{"formula": "bare Mo(110) versus α-cristobalite SiO2(101) with 4.9 single silanols per nm²", "case": "initial uptake of MoCl5 with no inhibitor, precursor at 10 Pa", "xc": "transition-state theory on r²SCAN+rVV10 (no better than guessing on published processes)", "remark": "this method missed its lab check on sticking probabilities; first steps on ideal surfaces, not a film's selectivity; this approach missed its lab check on selectivity; uptake on Mo(110) may be too high; uptake on hydroxylated cristobalite may be too low", "log10 relative uptake rate of Mo(110) with respect to the hydroxylated cristobalite surface at 250 °C": 1.9, "log10 relative uptake rate of Mo(110) with respect to the hydroxylated cristobalite surface at 400 °C": 2.8, "log10 relative uptake rate of Mo(110) with respect to the hydroxylated cristobalite surface at 550 °C": 3.3}